DFT results

According to r2SCAN+rVV10 with HSE06 band edges, orthorhombic YF3(010)/rhombohedral RbLaO2(10-14) has a barrier height for holes going from YF3 to RbLaO2 of -3.77 eV and a barrier height for electrons going from RbLaO2 to YF3 of 1.80 eV. According to r2SCAN+rVV10, orthorhombic V6Si5(010) on top of cubic NaCl(100) (remark: this method failed a lab check: work of separation) has a work per unit area to separate the interface into two free surfaces of 0.54 J/m2. At the r2SCAN+rVV10 level, cubic LiZn(100) on top of hexagonal AlB2(10-12) shows a work per unit area to separate the interface into two free surfaces of 2.23 J/m2, a shortest nearest-neighbor distance across the interface of 2.17 Å and a work function of LiZn minus that of AlB2 of -1.62 eV. At the r2SCAN+rVV10 level, hexagonal MnBi(10-10) on top of cubic Si(110) (remark: this method failed a lab check: work of separation) shows a work per unit area to separate the interface into two free surfaces of 1.39 J/m2.